DFT results

Task: estimate the r²SCAN+rVV10 result for a B atom (bonded to 3 C) of gaseous triethylborane (BEt3) (isolated molecule).
Answer: internuclear distance of the boron-carbon bond 1.57 Å